Computed values

GeSiO4 (Pmmm) | HSE06 | calculated E_gap: 5.07 eV